First-principles data

Task: estimate the a collision-limit estimate on ωB97M-V//PBE0-D3(BJ) result for the gas-phase reaction BiH2(OEt) → BiH2 + OEt (remark: not checked against measurements).
Answer: log10 of the upper limit to the high-pressure-limit rate constant (s⁻¹) at 200 °C -5.7, log10 of the upper limit to the high-pressure-limit rate constant (s⁻¹) at 300 °C -1.4 and log10 of the upper limit to the high-pressure-limit rate constant (s⁻¹) at 400 °C 1.6

Q: What does a collision-limit estimate on CCSD(T)//PBE0-D3(BJ) give for the gas-phase reaction ScCp2(CF3) → ScCp2 + CF3 (remark: not checked against measurements)?
A: The log10 of the upper limit to the high-pressure-limit rate constant (s⁻¹) at 200 °C is -18.2, the log10 of the upper limit to the high-pressure-limit rate constant (s⁻¹) at 300 °C is -11.8 and the log10 of the upper limit to the high-pressure-limit rate constant (s⁻¹) at 400 °C is -7.2.

Q: What does a collision-limit estimate on CCSD(T)//PBE0-D3(BJ) give for the gas-phase reaction CF3I → CF3 + I (remark: not checked against measurements)?
A: The log10 of the upper limit to the high-pressure-limit rate constant (s⁻¹) at 200 °C is -7.4, the log10 of the upper limit to the high-pressure-limit rate constant (s⁻¹) at 300 °C is -3.2 and the log10 of the upper limit to the high-pressure-limit rate constant (s⁻¹) at 400 °C is -0.2.

Task: estimate the a collision-limit estimate on PBE0-D3(BJ) result for the gas-phase reaction BMe2I → BMe2 + I (remark: not checked against measurements).
Answer: log10 of the upper limit to the high-pressure-limit rate constant (s⁻¹) at 200 °C -22.1, log10 of the upper limit to the high-pressure-limit rate constant (s⁻¹) at 300 °C -15.3 and log10 of the upper limit to the high-pressure-limit rate constant (s⁻¹) at 400 °C -10.6

Q: What does a collision-limit estimate on ωB97M-V//PBE0-D3(BJ) give for the gas-phase reaction AlH2Me → AlHMe + H (remark: not checked against measurements)?
A: The log10 of the upper limit to the high-pressure-limit rate constant (s⁻¹) at 200 °C is -22.8, the log10 of the upper limit to the high-pressure-limit rate constant (s⁻¹) at 300 °C is -15.8 and the log10 of the upper limit to the high-pressure-limit rate constant (s⁻¹) at 400 °C is -10.9.

Q: What does a collision-limit estimate on ωB97M-V//PBE0-D3(BJ) give for the gas-phase reaction LaCp3(py) → LaCp3 + pyridine (py: pyridine) (remark: not checked against measurements)?
A: The log10 of the upper limit to the high-pressure-limit rate constant (s⁻¹) at 200 °C is 9.1, the log10 of the upper limit to the high-pressure-limit rate constant (s⁻¹) at 300 °C is 10.7 and the log10 of the upper limit to the high-pressure-limit rate constant (s⁻¹) at 400 °C is 11.9.

Q: What does a collision-limit estimate on ωB97M(2)//PBE0-D3(BJ) give for the gas-phase reaction Nb(NMe2)5 → Nb(NMe2)4 + NMe2 (remark: not checked against measurements)?
A: The log10 of the upper limit to the high-pressure-limit rate constant (s⁻¹) at 200 °C is -4.9, the log10 of the upper limit to the high-pressure-limit rate constant (s⁻¹) at 300 °C is -0.6 and the log10 of the upper limit to the high-pressure-limit rate constant (s⁻¹) at 400 °C is 2.4.

Task: estimate the a collision-limit estimate on r²SCAN-D4//PBE0-D3(BJ) result for the gas-phase reaction ZrCl3(OMe) → ZrCl3 + OMe (remark: not checked against measurements).
Answer: log10 of the upper limit to the high-pressure-limit rate constant (s⁻¹) at 200 °C -32.9, log10 of the upper limit to the high-pressure-limit rate constant (s⁻¹) at 300 °C -23.9 and log10 of the upper limit to the high-pressure-limit rate constant (s⁻¹) at 400 °C -17.6

Q: What does a collision-limit estimate on CCSD(T)//PBE0-D3(BJ) give for the gas-phase reaction MoFCl4 → MoFCl3 + Cl (remark: not checked against measurements)?
A: The log10 of the upper limit to the high-pressure-limit rate constant (s⁻¹) at 200 °C is -4.4, the log10 of the upper limit to the high-pressure-limit rate constant (s⁻¹) at 300 °C is -0.7 and the log10 of the upper limit to the high-pressure-limit rate constant (s⁻¹) at 400 °C is 1.9.

Task: estimate the a collision-limit estimate on ωB97M-V//PBE0-D3(BJ) result for the gas-phase reaction Ir(iPr-amd)(CO)2 → Ir(iPr-amd)(CO) + CO (iPr-amd: N,N'-diisopropylacetamidinato) (remark: not checked against measurements).
Answer: log10 of the upper limit to the high-pressure-limit rate constant (s⁻¹) at 200 °C -11.2, log10 of the upper limit to the high-pressure-limit rate constant (s⁻¹) at 300 °C -6.0 and log10 of the upper limit to the high-pressure-limit rate constant (s⁻¹) at 400 °C -2.5

Q: What does a collision-limit estimate on ωB97M-V//PBE0-D3(BJ) give for the gas-phase reaction ZnMe(iPr) → ZnMe + iPr (remark: not checked against measurements)?
A: The log10 of the upper limit to the high-pressure-limit rate constant (s⁻¹) at 200 °C is -9.9, the log10 of the upper limit to the high-pressure-limit rate constant (s⁻¹) at 300 °C is -4.9 and the log10 of the upper limit to the high-pressure-limit rate constant (s⁻¹) at 400 °C is -1.4.

Q: What does a collision-limit estimate on CCSD(T)//PBE0-D3(BJ) give for the gas-phase reaction CdF → Cd + F (remark: not checked against measurements)?
A: The log10 of the upper limit to the high-pressure-limit rate constant (s⁻¹) at 200 °C is -11.2, the log10 of the upper limit to the high-pressure-limit rate constant (s⁻¹) at 300 °C is -6.8 and the log10 of the upper limit to the high-pressure-limit rate constant (s⁻¹) at 400 °C is -3.6.

Task: estimate the a collision-limit estimate on ωB97M(2)//PBE0-D3(BJ) result for the gas-phase reaction Ga(dmamp) → Ga + dmamp (dmamp: 1-dimethylamino-2-methyl-2-propoxo) (remark: not checked against measurements).
Answer: log10 of the upper limit to the high-pressure-limit rate constant (s⁻¹) at 200 °C -31.2, log10 of the upper limit to the high-pressure-limit rate constant (s⁻¹) at 300 °C -22.7 and log10 of the upper limit to the high-pressure-limit rate constant (s⁻¹) at 400 °C -16.7

Q: What does a collision-limit estimate on ωB97M(2)//PBE0-D3(BJ) give for the gas-phase reaction HfCpEt3 → HfCpEt2 + Et (remark: not checked against measurements)?
A: The log10 of the upper limit to the high-pressure-limit rate constant (s⁻¹) at 200 °C is -14.3, the log10 of the upper limit to the high-pressure-limit rate constant (s⁻¹) at 300 °C is -8.3 and the log10 of the upper limit to the high-pressure-limit rate constant (s⁻¹) at 400 °C is -4.2.

Q: What does a collision-limit estimate on CCSD(T)//PBE0-D3(BJ) give for the gas-phase reaction WCl5(NMe3) → WCl5 + NMe3 (remark: not checked against measurements; spin-orbit coupling is treated only roughly)?
A: The log10 of the upper limit to the high-pressure-limit rate constant (s⁻¹) at 200 °C is 6.7, the log10 of the upper limit to the high-pressure-limit rate constant (s⁻¹) at 300 °C is 8.7 and the log10 of the upper limit to the high-pressure-limit rate constant (s⁻¹) at 400 °C is 10.1.

Task: estimate the a collision-limit estimate on r²SCAN-D4//PBE0-D3(BJ) result for the gas-phase reaction Si(OH) → Si + OH (remark: not checked against measurements).
Answer: log10 of the upper limit to the high-pressure-limit rate constant (s⁻¹) at 200 °C -37.6, log10 of the upper limit to the high-pressure-limit rate constant (s⁻¹) at 300 °C -28.2 and log10 of the upper limit to the high-pressure-limit rate constant (s⁻¹) at 400 °C -21.7